First-principles data

When the ligand transfer F* + HBr → Br* + HF, which hands Br to a top Si atom (originally bonded to 3 O and 1 F) on amorphous SiO2 with 4.1 F per nm² (1.45 nm² cell) is calculated with transition-state theory on rev-vdW-DF2//r²SCAN+rVV10 (remark: r2SCAN+rVV10 missed its lab check on barriers; one patch of a glass that a learned potential made; the surface is metastable, as it has a lower form), the log10 r (r in s⁻¹ per free site) from the gas phase at 1 Torr, 150 °C is -16.1, the log10 r (r in s⁻¹ per free site) from the gas phase at 1 Torr, 250 °C is -12.5, the log10 r (r in s⁻¹ per free site) from the gas phase at 1 Torr, 350 °C is -10.1, the log10 of the rate constant (s⁻¹) from the adsorbed state at 150 °C is -9.8, the log10 of the rate constant (s⁻¹) from the adsorbed state at 250 °C is -5.8 and the log10 of the rate constant (s⁻¹) from the adsorbed state at 350 °C is -3.0.

We ran transition-state theory on HSE06-D3(BJ)//r²SCAN+rVV10 on the etch step *In + *OH + HF(g) → *In-F + H2O(g) (HF turning OH into H2O; once the site has reacted with 1 HF) on pristine (111) facet of bixbyite-phase In₂O₃ (1.78 nm² cell) (remark: not checked against measurements; the barrier may be largely the molecule's release from another site) and found that its log₁₀ of the barrier-crossing rate (s⁻¹ per free site) from the gas phase at 600 °C and 1 Torr is 3.2, its log10 of the rate constant in s⁻¹ for reaction from the adsorbed state at 25 °C is -7.7, its log10 of the rate constant in s⁻¹ for reaction from the adsorbed state at 250 °C is 1.7 and its log10 of the rate constant in s⁻¹ for reaction from the adsorbed state at 600 °C is 6.8.

When the etch step (*N)SiF3 + CHF3(g) → *N(CHF2) + SiF4(g) (CHF3 breaking the last Si-N back bond; once the site has reacted with 2 HF) on β-Si₃N₄(0001) (NH₂: 6.0 nm⁻², NH: 6.0 nm⁻²) (1.50 nm² cell) is calculated with transition-state theory on r²SCAN+rVV10 (remark: this method missed its lab check on barriers), the log₁₀ of the barrier-crossing rate (s⁻¹ per free site) from the gas phase at 25 °C and 1 Torr is -46.4, the log₁₀ of the barrier-crossing rate (s⁻¹ per free site) from the gas phase at 250 °C and 1 Torr is -26.2, the log₁₀ of the barrier-crossing rate (s⁻¹ per free site) from the gas phase at 600 °C and 1 Torr is -15.2, the log10 of the rate constant in s⁻¹ for reaction from the adsorbed state at 25 °C is -42.7, the log10 of the rate constant in s⁻¹ for reaction from the adsorbed state at 250 °C is -19.8 and the log10 of the rate constant in s⁻¹ for reaction from the adsorbed state at 600 °C is -7.5.

We ran transition-state theory on HSE06-D3(BJ)//r²SCAN+rVV10 on the reaction GeH3SiH3(g) + H* → GeH3* + SiH4(g) (exchange with a surface group; the molecule's Ge atom gives one of its own H atoms to the leaving group, and takes the surface's) at a surface Si atom on H-Si(111) surface (1.15 nm² cell) (remark: not checked against measurements) and found that its log10 of the barrier-crossing rate in s⁻¹ per vacant site from the gas phase at 400 °C and 1 Torr is -6.1, its log10 of the barrier-crossing rate in s⁻¹ per vacant site from the gas phase at 600 °C and 1 Torr is -3.9, its log10 of the barrier-crossing rate in s⁻¹ per vacant site from the gas phase at 800 °C and 1 Torr is -2.5, its log10 of the barrier-crossing rate in s⁻¹ per vacant site from the gas phase at 1000 °C and 1 Torr is -1.6, its log10 of the rate constant (s⁻¹) for reaction from the adsorbed state at 400 °C is 2.0 and its log10 of the rate constant (s⁻¹) for reaction from the adsorbed state at 600 °C is 4.5.

When the reaction H(g) + CH3* → CH4(g) (abstraction by a radical) at a surface C atom on otherwise H-covered diamond(110) (a neighbouring C bears H, 1.07 nm² cell) is calculated with transition-state theory on r²SCAN+rVV10 (remark: this method missed its lab check on barriers), the log10 r (r in s⁻¹ per free site), from the gas phase at 1 Torr and 700 °C is 1.4, the log10 r (r in s⁻¹ per free site), from the gas phase at 1 Torr and 900 °C is 2.1 and the log10 r (r in s⁻¹ per free site), from the gas phase at 1 Torr and 1100 °C is 2.6.

We ran transition-state theory on HSE06-D3(BJ)//r²SCAN+rVV10 on the reaction Ge-H* + Si2Cl6 → Ge-Cl* + SiH(SiCl3)Cl2 (ligand's swap with surface hydrogen; SiCl3 = trichlorosilyl) on Ge(100)-(2×1), with one H on each dimer atom (1.28 nm² cell) (remark: not checked against measurements) and found that its log10 r (r in s⁻¹ per free site), from the gas phase at 1 Torr and 100 °C is -8.7, its log10 r (r in s⁻¹ per free site), from the gas phase at 1 Torr and 200 °C is -6.8, its log10 r (r in s⁻¹ per free site), from the gas phase at 1 Torr and 300 °C is -5.5, its log10 r (r in s⁻¹ per free site), from the gas phase at 1 Torr and 400 °C is -4.6, its log10 of the rate constant in s⁻¹ from the adsorbed state at 100 °C is -5.4 and its log10 of the rate constant in s⁻¹ from the adsorbed state at 200 °C is -1.6.

When the reaction O-H* + VCl4 → O-VCl3* + HCl (first ligand exchange) on hydroxylated (0001) surface of α-Al₂O₃ with a bridging OH density of 15.3 nm⁻² (1.37 nm² cell) is calculated with transition-state theory on RPBE//r²SCAN+rVV10 (remark: r2SCAN+rVV10 missed its lab check on barriers; other bonds change too), the log10 r (r in s⁻¹ per free site), from the gas phase at 1 Torr and 400 °C is -8.6, the log10 of the rate constant in s⁻¹ from the adsorbed state at 100 °C is -5.4, the log10 of the rate constant in s⁻¹ from the adsorbed state at 200 °C is -1.5, the log10 of the rate constant in s⁻¹ from the adsorbed state at 300 °C is 1.0 and the log10 of the rate constant in s⁻¹ from the adsorbed state at 400 °C is 2.8.

When the ligand transfer F* + SOCl2 → Cl* + SOFCl, which hands Cl to a top Mg atom (originally bonded to 5 F) on MgF₂ surface with (110) orientation (1.58 nm² cell) is calculated with transition-state theory on ωB97M-V//r²SCAN+rVV10 (remark: r2SCAN+rVV10 missed its lab check on barriers; a lower path may exist; the products lie above the transition state), the log10 r (r in s⁻¹ per free site) from the gas phase at 1 Torr, 250 °C is -0.4, the log10 r (r in s⁻¹ per free site) from the gas phase at 1 Torr, 350 °C is -0.2, the log10 of the rate constant (s⁻¹) from the adsorbed state at 150 °C is -1.2, the log10 of the rate constant (s⁻¹) from the adsorbed state at 250 °C is 1.5 and the log10 of the rate constant (s⁻¹) from the adsorbed state at 350 °C is 3.3.

We ran transition-state theory on rev-vdW-DF2//r²SCAN+rVV10 on the etch step (*O)Si(OH)3 + H2O(g) → *OH + Si(OH)4(g) (H2O breaking the last Si-O back bond, with a neighbouring group of the surface as the proton's relay; once the site has reacted with 2 H2O) on a-Si₂N₂O (1.7 NH₂ nm⁻², 3.4 OH nm⁻², 3.4 NH nm⁻²) (at the Si that starts bonded to O at 1.62, O at 1.62, O at 1.63 and O at 1.63 Å, whose 1.62 Å bond breaks, 1.18 nm² cell) (remark: r2SCAN+rVV10 missed its lab check on barriers; its edge-sharing tetrahedra may be unusually reactive; one patch of a glass that a learned potential made; one site of one small amorphous model; the products lie above the transition state; the surface is metastable, as it has a lower form) and found that its log₁₀ of the barrier-crossing rate (s⁻¹ per free site) from the gas phase at 25 °C and 1 Torr is -12.0, its log₁₀ of the barrier-crossing rate (s⁻¹ per free site) from the gas phase at 250 °C and 1 Torr is -5.9, its log₁₀ of the barrier-crossing rate (s⁻¹ per free site) from the gas phase at 600 °C and 1 Torr is -2.6, its log10 of the rate constant in s⁻¹ for reaction from the adsorbed state at 25 °C is -8.4, its log10 of the rate constant in s⁻¹ for reaction from the adsorbed state at 250 °C is 0.5 and its log10 of the rate constant in s⁻¹ for reaction from the adsorbed state at 600 °C is 5.2.

When the reaction H2O(g) → OH* + H* (dissociative adsorption; OH goes to the Sn atom and H to the Ge atom) at the two atoms of one dimer (bare Ge and bare Sn) on otherwise H-covered Ge(001)-2×1 (2.56 nm² cell) is calculated with transition-state theory on HSE06-D3(BJ)//r²SCAN+rVV10 (remark: r2SCAN+rVV10 missed its lab check on barriers), the log10 r (r in s⁻¹ per free site), from the gas phase at 1 Torr and 300 °C is -2.0, the log10 r (r in s⁻¹ per free site), from the gas phase at 1 Torr and 400 °C is -1.3, the log10 r (r in s⁻¹ per free site), from the gas phase at 1 Torr and 500 °C is -0.8, the log10 of the rate constant in s⁻¹ from the adsorbed state at 300 °C is 3.7, the log10 of the rate constant in s⁻¹ from the adsorbed state at 400 °C is 4.9 and the log10 of the rate constant in s⁻¹ from the adsorbed state at 500 °C is 5.8.

We ran transition-state theory on RPBE//r²SCAN+rVV10 on the etch step F2(g) → F (on a further Si and a further Ge) + F (on the site's own Ge), with the surface's Si-Ge parted (the first reaction of F2 near the Ge-Ge back bond of (*Ge)GeF3; once the site has reacted with 2 F2) on Si₀.₅Ge₀.₅(100)-(2×1) surface, each dimer atom capped by one F (1.22 nm² cell) (remark: r2SCAN+rVV10 missed its lab check on barriers; a lower path may exist; another bond may react more easily; one random arrangement of the alloy; the saddle may be that of another motion) and found that its log10 r (r in s⁻¹ per free site) from the gas phase at 1 Torr, 25 °C is -1.6, its log10 r (r in s⁻¹ per free site) from the gas phase at 1 Torr, 250 °C is 0.6 and its log10 r (r in s⁻¹ per free site) from the gas phase at 1 Torr, 600 °C is 1.9.

When the reaction AsH3(g) + Cl* → AsH2* + HCl(g) (exchange with a surface group; the molecule's H atom bonds to the surface group's Cl atom, and the rest of the molecule stays on the surface) at a surface Ga atom on mixed-dimer GaP(001)-(2×4) surface, otherwise clean (a neighbouring P bears H, 2.36 nm² cell) is calculated with transition-state theory on rev-vdW-DF2//r²SCAN+rVV10 (remark: not checked against measurements; the barrier may be largely the molecule's release from another site; the products lie above the transition state), the log10 of the barrier-crossing rate in s⁻¹ per vacant site from the gas phase at 400 °C and 1 Torr is -1.3, the log10 of the barrier-crossing rate in s⁻¹ per vacant site from the gas phase at 550 °C and 1 Torr is -0.6, the log10 of the barrier-crossing rate in s⁻¹ per vacant site from the gas phase at 700 °C and 1 Torr is -0.1, the log10 of the rate constant (s⁻¹) for reaction from the adsorbed state at 400 °C is 4.5, the log10 of the rate constant (s⁻¹) for reaction from the adsorbed state at 550 °C is 5.9 and the log10 of the rate constant (s⁻¹) for reaction from the adsorbed state at 700 °C is 6.8.

We ran transition-state theory on ωB97M-V//r²SCAN+rVV10 on the ligand transfer F* + GeCl4 → Cl* + GeFCl3, which hands Cl to a top Zn atom (originally bonded to 5 F) on ZnF2(110) (1.65 nm² cell) (remark: r2SCAN+rVV10 missed its lab check on barriers; the products lie above the transition state) and found that its log10 r (r in s⁻¹ per free site) from the gas phase at 1 Torr, 150 °C is 2.6, its log10 r (r in s⁻¹ per free site) from the gas phase at 1 Torr, 250 °C is 2.2, its log10 r (r in s⁻¹ per free site) from the gas phase at 1 Torr, 350 °C is 2.0, its log10 of the rate constant (s⁻¹) from the adsorbed state at 150 °C is 5.4, its log10 of the rate constant (s⁻¹) from the adsorbed state at 250 °C is 6.7 and its log10 of the rate constant (s⁻¹) from the adsorbed state at 350 °C is 7.5.

When the reaction O-H* + GeI4 → O-GeI3* + HI (first ligand exchange) on hydroxylated m-HfO₂(1̄11) with 2.3 terminal and 2.3 bridging OH per nm² (1.31 nm² cell) is calculated with transition-state theory on r²SCAN+rVV10 (remark: this method missed its lab check on barriers; the products lie above the transition state; the saddle may be that of another motion), the log10 of the barrier-crossing rate in s⁻¹ per vacant site from the gas phase at 400 °C and 1 Torr is 4.0, the log₁₀ of the barrier-crossing rate constant (s⁻¹) from an intermediate at 100 °C is 9.2, the log₁₀ of the barrier-crossing rate constant (s⁻¹) from an intermediate at 200 °C is 10.0, the log₁₀ of the barrier-crossing rate constant (s⁻¹) from an intermediate at 300 °C is 10.4 and the log₁₀ of the barrier-crossing rate constant (s⁻¹) from an intermediate at 400 °C is 10.8.

When the ligand transfer F* + B(CH3)3 → CH3* + BF(CH3)2, which hands CH3 to a top Hf atom (originally bonded to 6 F) on amorphous HfF4 (1.39 nm² cell) is calculated with transition-state theory on r²SCAN+rVV10 (remark: this method missed its lab check on barriers; a lower path may exist; one site of one small amorphous model; the products lie above the transition state), the log10 r (r in s⁻¹ per free site) from the gas phase at 1 Torr, 150 °C is -3.2, the log10 r (r in s⁻¹ per free site) from the gas phase at 1 Torr, 250 °C is -2.8, the log10 r (r in s⁻¹ per free site) from the gas phase at 1 Torr, 350 °C is -2.4, the log10 of the rate constant (s⁻¹) from the adsorbed state at 150 °C is 4.2, the log10 of the rate constant (s⁻¹) from the adsorbed state at 250 °C is 5.5 and the log10 of the rate constant (s⁻¹) from the adsorbed state at 350 °C is 6.3.

We ran transition-state theory on RPBE//r²SCAN+rVV10 on the etch step (*Si)3CH + H(g) → (*Si)2CH2 + *Si• (H• breaking the C-Si back bond, from the C side) on SiC (4H polytype, (0001̄) surface, each top C singly H-terminated) (0.98 nm² cell) (remark: r2SCAN+rVV10 missed its lab check on barriers; a lower path may exist; on the hexagonally stacked one of this polytype's two terraces; semilocal DFT tends to lower or remove radicals' barriers) and found that its log₁₀ of the barrier-crossing rate (s⁻¹ per free site) from the gas phase at 25 °C and 1 Torr is -13.4, its log₁₀ of the barrier-crossing rate (s⁻¹ per free site) from the gas phase at 250 °C and 1 Torr is -5.4 and its log₁₀ of the barrier-crossing rate (s⁻¹ per free site) from the gas phase at 600 °C and 1 Torr is -1.2.